First-principles data

| Compound | Symmetry | System | Functional | Remark | Result |
|---|---|---|---|---|---|
| tetragonal ordered BaZr0.5Ti0.5N2 | #99 | - | HSE06 | - | volume 16.9 Å³ per atom |
| rhombohedral Cu3AgCo | #160 | -2% biaxial strain in the (0001) plane | MACE-MPA-0 (machine-learned potential) | - | energy relative to the unstrained cell 9.619 meV/atom; mean in-plane stress, positive in tension -6.173 GPa |
| trigonal ordered GeCdSe0.5Te1.5 | #156 | on the lattice of Ge2Zn2SeTe3 | rev-vdW-DF2 | - | density of states within about 0.2 eV of the Fermi level 0.298 states/eV per atom |
| monoclinic CdK2Cl4 | #12 | - | LMBJ | - | calculated smallest direct gap 6.270 eV |
| orthorhombic Cu4AuRh | #47 | - | PBEsol | - | lattice constant a 2.710 Å; lattice constant c 8.172 Å; density 12.04 g/cm³; mean distance to the nearest neighbour 2.554 Å |
| trigonal Ga3Se2S | #156 | at 3 GPa | M08-SO | - | calculated smallest direct gap 4.029 eV |
| Os2Ir | C2/m | - | PET-OMat-S (machine-learned potential) | - | volume 14.4 Å³ per atom |
| tetragonal CdTiMg2 | #123 | - | SG4 | - | volume 19.3 Å³ per atom |
| rhombohedral Ni4Nb | #166 | - | PET-OMat-S (machine-learned potential) | - | energy of formation 0.15 eV per atom |
| Ni3Sn | P63/mmc | +1% uniaxial strain along [0001] | PBEsol | - | density of states within about 0.2 eV of the Fermi level 0.601 states/eV per atom; energy relative to the unstrained cell 1.004 meV/atom; uniaxial stress, positive in tension 2.576 GPa |
| hexagonal Bi2InAu2 | #194 | at 2 GPa | MS-B86bl | - | volume 25.3 Å³ per atom |
| hexagonal CuPdCo4 | #174 | - | PBEsol+DMFT | - | largest lasting moment of a d shell in the paramagnet 1.157 μB; largest instantaneous moment of a d shell 1.710 μB; mass enhancement of the quasiparticles 3.006 |
| orthorhombic SnY4PTe2 | #74 | - | BEEF-vdW | - | calculated band gap 0.00 eV |
| 1T-TiTe2 | #164 | +0.5% uniaxial strain along [11-20] | r2SCAN+D3(BJ) | - | density of states within about 0.2 eV of the Fermi level 0.422 states/eV per atom; mean Fermi velocity 4.009 10⁵ m/s; energy relative to the unstrained cell 0.136 meV/atom; uniaxial stress, positive in tension 0.346 GPa |
| tetragonal Sn2PbCaO6 | #123 | - | HSE06 | - | calculated smallest direct gap 4.273 eV |
| L12 Fe3Pt | Pm-3m | spins parallel | PBEsol | doubtful | density of states within about 0.2 eV of the Fermi level 1.176 states/eV per atom; spin polarisation near the Fermi level -38.67 % |
| YGaF6 | Fm-3m | - | SevenNet-0 (machine-learned potential) | - | shear modulus (Hill average) 36.70 GPa; Young's modulus (Hill average) 97.31 GPa; elastic constant C11 218.0 GPa; elastic constant C12 30.60 GPa; elastic constant C44 17.23 GPa; Poisson's ratio (Hill average) 0.326 |
| In6PAs5 | C222 | +1% biaxial strain in the (100) plane | r²SCAN | - | energy relative to the unstrained cell 1.377 meV/atom; mean in-plane stress, positive in tension 0.794 GPa |
| tetragonal WCaSe4 | #88 | - | PBEsol | - | volume 26.9 Å³ per atom |
| O3-ScNaO2 | #166 | +2.25% shear strain between [0001] and [1-100] | HSE06 | - | calculated band gap 5.81 eV |
| monoclinic ordered Ga0.8Al0.2Sb | #8 | +0.8% biaxial strain in the (11-20) plane | PET-MAD-S 1.6 (machine-learned potential) | - | volume 29.3 Å³ per atom |
| orthorhombic NiPd4Co3 | #25 | -0.5% uniaxial strain along [010] | PBEsol | - | volume 12.7 Å³ per atom |
| trigonal AlFeCu2O4 | #162 | - | HSE06 | doubtful: the run may have ended in a false, metastable or unconverged electronic or spin state | net moment 0.46 μB per atom |
| orthorhombic CoRhIrV | #47 | at 4 GPa | HSE06 | - | calculated band gap 0.00 eV |